Compound  Space group  Functional  Result
Ca2NiIr4Ge3  P-4m2  r²SCAN  plasma frequency 2.70 eV; rms Fermi velocity 3.58 ×10⁵ m/s; resistivity times mean free path 26.4 ×10⁻¹⁶ Ω m²; lowest plasma frequency 2.28 eV; highest plasma frequency 2.89 eV; resistivity times mean free path along best axis 24.8 ×10⁻¹⁶ Ω m²
orthorhombic V2Mo intermetallic  Fmmm, #69  r²SCAN  plasma frequency 7.22 eV; rms Fermi velocity 5.22 ×10⁵ m/s; resistivity times mean free path 5.31 ×10⁻¹⁶ Ω m²; lowest plasma frequency 6.93 eV; highest plasma frequency 7.69 eV; resistivity times mean free path along best axis 4.73 ×10⁻¹⁶ Ω m²
tetragonal SrZrIr2Al intermetallic  I-4m2, #119  r²SCAN  plasma frequency 3.45 eV; rms Fermi velocity 4.43 ×10⁵ m/s; resistivity times mean free path 19.7 ×10⁻¹⁶ Ω m²; lowest plasma frequency 3.20 eV; highest plasma frequency 3.56 eV; resistivity times mean free path along best axis 18.7 ×10⁻¹⁶ Ω m²
tetragonal ScNb2Pd9 intermetallic  P4/mmm, #123  r²SCAN  plasma frequency 2.49 eV; rms Fermi velocity 2.35 ×10⁵ m/s; resistivity times mean free path 22.7 ×10⁻¹⁶ Ω m²; lowest plasma frequency 1.81 eV; highest plasma frequency 2.77 eV; resistivity times mean free path along best axis 18.6 ×10⁻¹⁶ Ω m²
tetragonal lanthanum cobalt arsenide LaCo2As2  P4/nmm, #129  r²SCAN  plasma frequency 3.65 eV; rms Fermi velocity 4.07 ×10⁵ m/s; resistivity times mean free path 16.0 ×10⁻¹⁶ Ω m²; lowest plasma frequency 2.12 eV; highest plasma frequency 4.21 eV; resistivity times mean free path along best axis 12.2 ×10⁻¹⁶ Ω m²
YRuSi2  P21/m  r²SCAN  plasma frequency 3.79 eV; rms Fermi velocity 5.17 ×10⁵ m/s; resistivity times mean free path 19.5 ×10⁻¹⁶ Ω m²; lowest plasma frequency 2.89 eV; highest plasma frequency 4.26 eV; resistivity times mean free path along best axis 16.0 ×10⁻¹⁶ Ω m²
cubic V6PdSn intermetallic  Pm-3, #200  r²SCAN  plasma frequency 1.79 eV; rms Fermi velocity 1.23 ×10⁵ m/s; resistivity times mean free path 20.6 ×10⁻¹⁶ Ω m²
tetragonal Rh4PdGa3 intermetallic  P4/mmm, #123  r²SCAN  plasma frequency 3.80 eV; rms Fermi velocity 3.51 ×10⁵ m/s; resistivity times mean free path 14.5 ×10⁻¹⁶ Ω m²; lowest plasma frequency 3.63 eV; highest plasma frequency 3.88 eV; resistivity times mean free path along best axis 13.6 ×10⁻¹⁶ Ω m²